First-principles data

DFT-PBEsol gives the (11-20) surface of TiAl (P-6m2) (4.3 Å film) a surface energy of 1.71 J/m^2.
hybrid DFT (HSE06) predicts that a neutral Bi-on-V antisite in Mg2BiVO6 (Pnma) (40-atom cell) has a computed widest DOS gap near the Fermi level EF of 2.616 eV and a computed E_gap (HOMO-LUMO) of 2.616 eV.